Computed values

Compound	System	Theory	Remark	Smallest-magnitude principal value of the ¹³⁹La hyperfine tensor [MHz]	Intermediate-magnitude principal value of the HFC tensor A(¹³⁹La) [MHz]	Largest-magnitude principal value of the ¹³⁹La hyperfine tensor [MHz]
hexagonal lanthanum sesquioxide	Al replacing La (Al_La), charge -1, spin 1/2, about Cs symmetry, nucleus: La with 7 O at 2.35 to 2.70 Å, 8.62 Å from the atom with the most spin	HSE06	hardly checked against measurements for such a metal; the cell is far too small for this state; the orbital term is left out, and may be large; the isotropic part lacks core polarization	13.1	13.7	14.0